formula, symmetry, theory, result
Ba₂MoO₃F₄, "Cc, monoclinic", DFT-r2SCAN, Fröhlich coupling constant α for electrons 9.17; hole Fröhlich coupling constant 16.7; average ħω_LO 47 meV
holmium vanadate, "I4₁/amd, tetragonal", DFT-r2SCAN, Fröhlich coupling constant α for electrons 2.70; electron polaron binding energy E_p 173 meV; electron polaron effective mass 2.1 m₀; hole Fröhlich coupling constant 5.64; average ħω_LO 62 meV